Calculated properties

KCsH2Br4 (space group I422, No. 97) / WC / bulk modulus: 13 GPa
CdPb4S5 (space group I4, No. 79) / PBEsol / bulk modulus: 57 GPa